Simulation summary

compound & space group & system & theory & density of electronic states g(E) within roughly 0.4 eV on either side of the Fermi level [states/eV per atom] \\
\hline
Ag3AsSe4 & P-43m & S substituting for Se, 1 in 16 & r²SCAN & 0.378 \\
trigonal AuInSb & P3m1, No. 156 & neutral In vacancy defect ($\mathrm{Vac_{In}}$), 27 atoms per supercell & r²SCAN+SOC & 0.489 \\